crystal & space group & functional & result \\
\hline
Mg4HfPt15 & P4/mmm & r2SCAN meta-GGA & occupation n_5d per Hf atom 3.0; centroid of the occupied Hf 5d PDOS (E$_F$ = 0) -3.80 eV; occupation n_5d per Pt atom 9.0; centroid of the occupied Pt 5d PDOS (E$_F$ = 0) -3.36 eV \\
MgTi$_2$O$_5$ & Cmc2$_1$ & r2SCAN meta-GGA & second-order elastic constant C$_{11}$ 321 GPa; second-order elastic constant C$_{12}$ 141 GPa; second-order elastic constant C$_{13}$ 134 GPa; second-order elastic constant C$_{22}$ 266 GPa; second-order elastic constant C$_{23}$ 83.6 GPa; second-order elastic constant C$_{33}$ 300 GPa \\
CaIn2TiO6 & R3 & r2SCAN meta-GGA & computed smallest valence-to-conduction band separation at the same k-point 3.42 eV \\
La4PdO7 & C2/m & r2SCAN meta-GGA & electron DOS mass m$_{de}$ 1.4 m_e; effective conduction band density of states (300 K) 4.2e+19 per cm³; energy of the next conduction band above the lowest one 3.32 eV; effective mass of a hole (m*$_h$) 2.3 m_e; density of states effective mass of holes 5.8 m_e; 300 K effective density of valence-band states N$_V$ 3.5e+20 per cm³ \\